Calculated properties

Task: estimate the DFT-r2SCAN result for Pd4Ag4Au (I4/mmm).
Answer: imaginary part of the interband dielectric function at 3 eV 9.9 and imaginary part of the interband dielectric function at 5 eV 4.7

Q: What does DFT-r2SCAN give for B3CrNb (Cmcm, #63)?
A: The ΔEf is -0.6 eV per atom.

Task: estimate the DFT-HSE06 result for La2Li3NpSe6 (C2/m, #12).
Answer: computed energy gap 1.8 eV

Q: What does r²SCAN+rVV10 give for BiKNa2 (Fm-3m, #225)?
A: The atomic volume is 30 Å³ per atom.

Task: estimate the DFT-HSE06 result for Ac3IO4 (P4/mmm, #123).
Answer: computed energy gap 3.9 eV

Q: What does r²SCAN+rVV10 give for Ag4Sb3SnSr2 (P-4m2, #115)?
A: The electric field gradient (EFG) Vzz at strontium nuclei is 2.26 ×10²¹ V/m², the (Vxx − Vyy)/Vzz at the Sr site is 0.26, the Sr quadrupolar coupling constant CQ (absolute value) is 16.6 MHz, the highest zero-field quadrupole resonance frequency of the Sr nuclei is 2.76 MHz, the electric field gradient (EFG) Vzz at tin nuclei is -23.3 ×10²¹ V/m² and the (Vxx − Vyy)/Vzz at the Sn site is 0.00.

Task: estimate the r²SCAN+rVV10 result for Na3TlTh2Te6 (C2/m).
Answer: ΔEf -1.2 eV per atom

Q: What does DFT-r2SCAN give for B2Ru5Y2Zn (P4/mbm, #127)?
A: The position of the reflectivity dip is 440 nm and the reflectance at the dip is 41 %.

Q: What does DFT-r2SCAN give for CaO3Zr (Pbam, #55)?
A: The distance between the nearest zirconium and oxygen atoms is 2.07 Å and the distance between the nearest calcium and oxygen atoms is 2.32 Å.

Task: estimate the DFT-r2SCAN result for InLa2LiS5 (Cmc2_1, #36).
Answer: n(La 5d) per atom summed over filled states 1.7, n(La 4f) per atom summed over filled states 0.2, band center ε_4f − E_VBM of occupied La states -1.44 eV, n(In 5s) per atom summed over filled states 0.9, band center ε_5s − E_VBM of occupied In states -6.45 eV and n(In 5p) per atom summed over filled states 1.6

Q: What does r²SCAN+U+rVV10 give for Br3ClMnTl2 (Immm, #71)?
A: The electric field gradient (EFG) Vzz at chlorine nuclei is 9.26 ×10²¹ V/m², the (Vxx − Vyy)/Vzz at the Cl site is 0.13, the Cl quadrupolar coupling constant CQ (absolute value) is 18.3 MHz and the highest zero-field quadrupole resonance frequency of the Cl nuclei is 9.17 MHz.

Q: What does DFT-r2SCAN give for Pt3RhSn4 (P2/m, #10)?
A: The elastic modulus c44 is 25.7 GPa, the elastic modulus c55 is 70.6 GPa, the elastic modulus c66 is 72.3 GPa, the elastic modulus c15 is 0.0 GPa, the elastic modulus c25 is 1.8 GPa and the elastic modulus c35 is -1.1 GPa.

Q: What does DFT-r2SCAN give for C3Ga3Sc2Ti4 (C2/c, #15)?
A: The n(Sc 3d) per atom summed over filled states is 1.7, the centre of gravity of the occupied Sc 3d states with respect to the Fermi energy is -2.29 eV, the n(Ti 3d) per atom summed over filled states is 2.8, the centre of gravity of the occupied Ti 3d states with respect to the Fermi energy is -2.33 eV, the n(Ga 4s) per atom summed over filled states is 1.1 and the centre of gravity of the occupied Ga 4s states with respect to the Fermi energy is -6.46 eV.

Task: estimate the DFT-r2SCAN result for La8MgY2 (C2/m, #12).
Answer: volume-specific absorption cross-section σ_abs/V of a small sphere in H₂O (400–700 nm) 16 μm²/μm³ and volume-specific absorption cross-section σ_abs/V of a small sphere in H₂O (700–1350 nm) 4.1 μm²/μm³

Q: What does DFT-r2SCAN give for O7S3Si2Tm4 (I4_1/amd, #141)?
A: The average partial charge on thulium by Bader partitioning is 2.16 e, the average partial charge on silicon by Bader partitioning is 3.32 e, the average partial charge on oxygen by Bader partitioning is -1.61 e and the average partial charge on sulfur by Bader partitioning is -1.33 e.

Q: What does DFT-r2SCAN give for AuPd2RhSc4 (R-3m, #166)?
A: The ⟨V_Bader⟩(Sc) is 10.7 Å^3, the ⟨V_Bader⟩(Rh) is 25.1 Å^3, the ⟨V_Bader⟩(Pd) is 24.1 Å^3 and the ⟨V_Bader⟩(Au) is 27.3 Å^3.

Task: estimate the DFT-r2SCAN result for S8Sc5Zn (F-43m, #216).
Answer: electric field gradient (EFG) Vzz at zinc nuclei 0.00 ×10²¹ V/m²

Q: What does r²SCAN+rVV10 give for F2H4MnN2 (C2/m, #12)?
A: The energy above the ground-state hull is 60 meV/atom, the cohesive energy per atom is 3.85 eV per atom and the density is 2.91 g/cc.

Task: estimate the DFT-r2SCAN result for Ge4Ni4Pr3 (Immm, #71).
Answer: ⟨V_Bader⟩(Pr) 20.3 Å^3, ⟨V_Bader⟩(Ni) 16.0 Å^3 and ⟨V_Bader⟩(Ge) 20.5 Å^3

Q: What does r²SCAN+U give for CoKO2 (I-42d, #122)?
A: The Co quadrupolar coupling constant CQ (absolute value) is 135 MHz, the highest zero-field quadrupole resonance frequency of the Co nuclei is 29.0 MHz, the electric field gradient (EFG) Vzz at oxygen nuclei is 6.10 ×10²¹ V/m², the (Vxx − Vyy)/Vzz at the O site is 0.57, the O quadrupolar coupling constant CQ (absolute value) is 3.77 MHz and the highest zero-field quadrupole resonance frequency of the O nuclei is 1.07 MHz.

Task: estimate the DFT-r2SCAN result for Ca2CuAg (P21/m).
Answer: hyperbolic window width 0.00 eV and average imaginary part of the interband relative permittivity (800–2500 nm) 27

Q: What does DFT-r2SCAN give for Au5CuGe (C2/c, #15)?
A: The N(EF) with SOC is 0.31 per eV per atom.

Q: What does DFT-r2SCAN give for InSr5 (C2/m, #12)?
A: The net magnetization is 0.0 μB/atom.

Task: estimate the DFT-r2SCAN result for Y2Co2In2C (C2/m).
Answer: yttrium 4d density of states at the Fermi energy per eV per yttrium atom 0.53, cobalt 3d density of states at the Fermi energy per eV per cobalt atom 0.61, indium 5s density of states at the Fermi energy per eV per indium atom 0.027, indium 5p density of states at the Fermi energy per eV per indium atom 0.31 and carbon 2p density of states at the Fermi energy per eV per carbon atom 0.15